First-principles data

| compound | symmetry | method | result |
|---|---|---|---|
| monoclinic Gd(SO4)(OH) | P21/c, no. 14 | DFT (r2SCAN) | 5d-projected electron count per Gd site in the occupied bands 1.1; band center ε_5d − E_VBM of occupied Gd states -3.40 eV; 4f-projected electron count per Gd site in the occupied bands 7.0; band center ε_4f − E_VBM of occupied Gd states -2.42 eV; 1s-projected electron count per H site in the occupied bands 0.3; band center ε_1s − E_VBM of occupied H states -4.75 eV |
| hexagonal Ti3SnN2 | P63/mmc, no. 194 | DFT (r2SCAN) | 3d-projected electron count per Ti site in the occupied bands 2.7; titanium 3d band centre (filled states only, Fermi level at zero) -3.04 eV; 5s-projected electron count per Sn site in the occupied bands 1.4; tin 5s band centre (filled states only, Fermi level at zero) -8.20 eV; 5p-projected electron count per Sn site in the occupied bands 2.8; tin 5p band centre (filled states only, Fermi level at zero) -4.18 eV |
| rhombohedral LaPt5Sb | R-3, no. 148 | DFT (r2SCAN) | interband contribution to ε_2 at 3 eV 15; interband contribution to ε_2 at 5 eV 8.5 |
| Cs2KAlSb2 | Ibam | hybrid DFT (HSE06) | theoretical band gap 1.67 eV |
| rhombohedral Nb3W2Mo2 | R-3m, no. 166 | DFT (r2SCAN) | interband contribution to ε_2 at 3 eV 21; interband contribution to ε_2 at 5 eV 24 |
| orthorhombic Y3Cu2Ga3 | Cmcm, no. 63 | DFT (r2SCAN) | 4p-projected electron count per Ga site in the occupied bands 2.6; gallium 4p band centre (filled states only, Fermi level at zero) -2.00 eV |
| triclinic GaCrF3 | P-1, no. 2 | r2SCAN+U+rVV10 | E_f -2.23 eV atom⁻¹ |
| rhombohedral Mg7Rh | R-3m, no. 166 | DFT (r2SCAN) | plasma frequency 5.97 eV; root-mean-square Fermi velocity 8.60 ×10⁵ m/s; electrical resistivity times electron MFP 12.1 ×10⁻¹⁶ Ω m²; smallest principal plasma frequency 5.61 eV; maximum plasma energy ħω_p 6.15 eV; ρλ product along the best axis 11.6 ×10⁻¹⁶ Ω m² |
| tetragonal Sc2ZrAl5 | I4/mmm, no. 139 | DFT (r2SCAN) | plasma frequency 3.55 eV; root-mean-square Fermi velocity 4.88 ×10⁵ m/s; electrical resistivity times electron MFP 20.6 ×10⁻¹⁶ Ω m²; smallest principal plasma frequency 2.58 eV; maximum plasma energy ħω_p 3.95 eV; ρλ product along the best axis 17.5 ×10⁻¹⁶ Ω m² |
| trigonal MgAg3Ga7 | P3m1, no. 156 | DFT (r2SCAN) | V/N 18.1 Å³/atom |
| tetragonal CrRu3Ga2 | P4/mmm, no. 123 | DFT (r2SCAN) | net spin moment 0.24 Bohr magnetons per atom |
| hexagonal BiSF | P63mc, no. 186 | DFT (r2SCAN) | band gap pressure coefficient 15.7 meV/GPa; theoretical change in band gap per unit volumetric strain -0.66 eV; theoretical slope of the minimum direct gap vs. ln(V/V_0) 1.53 eV; bulk modulus −V(∂P/∂V) 42.5 GPa |
| monoclinic C13H9ClFNO | Cc, no. 9 | r2SCAN+rVV10 | H–N nearest-neighbor distance 1.02 Å; C–H nearest-neighbor distance 1.08 Å; C–O nearest-neighbor distance 1.23 Å; C–F nearest-neighbor distance 1.35 Å; smallest carbon–carbon separation d_min 1.38 Å; C–Cl nearest-neighbor distance 1.73 Å |
| triclinic C30H35N3O4 | P1, no. 1 | r2SCAN+rVV10 | 2p-projected electron count per N site in the occupied bands 3.5; band center ε_2p − E_VBM of occupied N states -4.88 eV |
| orthorhombic potassium oxalate (K2C2O4) | Pbam, no. 55 | DFT (r2SCAN) | 3p-projected electron count per K site in the occupied bands 6.0; band center ε_3p − E_VBM of occupied K states -11.82 eV; 2p-projected electron count per C site in the occupied bands 1.9; band center ε_2p − E_VBM of occupied C states -6.19 eV; 2p-projected electron count per O site in the occupied bands 4.8; band center ε_2p − E_VBM of occupied O states -3.00 eV |
| Cs3VOF5 | I4mm | r2SCAN+U | E_f -3.01 eV atom⁻¹ |